Simulation summary

hybrid DFT (HSE06) run on beta-Si3N4 (P63/m), Ge on Si's site next to a vacancy of N, charge 0, spin 1/2, on the N site with 3 Si at a mean 1.73 Å, about Cs symmetry, nucleus: N with 2 Si at 1.72 Å and 1 Ge at 1.95 Å, 3.02 Å from the atom with the most spin finished: isotropic hyperfine parameter A_iso of ¹⁴N = 18.3 MHz, dipolar hyperfine coupling T of ¹⁴N (A∥ = A_iso + 2T) = 1.94 MHz, ¹⁴N nuclear quadrupole coupling constant = -2.84 MHz, quadrupolar asymmetry parameter ηQ = 0.38, integrated spin magnetization in the atom's Voronoi volume = 0.041 electrons, integrated s spin density inside the atomic PAW sphere = 0.006 electrons
PBEsol on HSE06 geometries run on AlN (aluminum nitride), Mg-on-Al substitution, charge 0, spin 1/2, about C3v symmetry, nucleus: N with 4 Al at 1.89 to 1.90 Å, 2.9 Å from the atom with the most spin, mean of 3 alike finished: isotropic hyperfine parameter A_iso of ¹⁴N = 1.58 MHz, dipolar hyperfine coupling T of ¹⁴N (A∥ = A_iso + 2T) = 2.90 MHz, ¹⁴N nuclear quadrupole coupling constant = 0.33 MHz, integrated spin magnetization in the atom's Voronoi volume = 0.055 electrons
PBEsol on HSE06 geometries run on GaN (gallium nitride), F-vacancy pair (F_i–Vac_Ga), charge -1, spin 1/2, about C1 symmetry, nucleus: N with 3 Ga at 1.91 to 1.93 Å, with the most spin finished: isotropic hyperfine parameter A_iso of ¹⁴N = 22.4 MHz, dipolar hyperfine coupling T of ¹⁴N (A∥ = A_iso + 2T) = 27.9 MHz, ¹⁴N nuclear quadrupole coupling constant = 1.99 MHz, integrated spin magnetization in the atom's Voronoi volume = 0.603 electrons
PBEsol on HSE06 geometries run on Si2N2O (disilicon dinitride oxide) (Cmc2_1, No. 36), N-on-O antisite, charge +1, spin 1, about Cs symmetry, nucleus: N with 3 Si at 1.69 to 1.74 Å, 2.79 Å from the atom with the most spin, mean of 2 alike (remark: HSE06, which gave the structure, may spread the hole too far) finished: isotropic hyperfine parameter A_iso of ¹⁴N = 0.28 MHz, dipolar hyperfine coupling T of ¹⁴N (A∥ = A_iso + 2T) = 1.78 MHz, ¹⁴N nuclear quadrupole coupling constant = -1.50 MHz, integrated spin magnetization in the atom's Voronoi volume = 0.066 electrons